{"compound": "ReS4TcTl2", "space_group": "P1, no. 1", "method": "r2SCAN+rVV10", "atomic volume [Å^3/atom]": 24}
{"compound": "BiHf2O7Pr", "space_group": "P2_1, no. 4", "method": "DFT-r2SCAN", "B0 [GPa]": 120}